With GW (G0W0@r2SCAN), we obtain for hexagonal In2AlAs3 (space group P63mc, #186) a computed smallest direct gap of 1.070 eV.